With DFT (r2SCAN), we obtain for MoV3Ge8 (Immm) a mean distance from V to its 10 nearest neighbours of 2.681 Å.